Formula	Symmetry	System	Method	Remark	Result
4H-SiC	P63mc	interstitial B	r²SCAN with HSE06 band edges	a lower state may be missing	maximum stable charge state 3 e; lowest charge state that is stable -1 e
I adatom overlayer on Si-terminated TiSi2(111) (C54 phase)	-	1.36 nm² of surface per periodic cell	rev-vdW-DF2	not checked against measurements; the surface itself rearranges; at best metastable in rev-vdW-DF2	ΔE_f per adsorbate at 8.8 nm^-2 vs. I2(g), mean -0.91 eV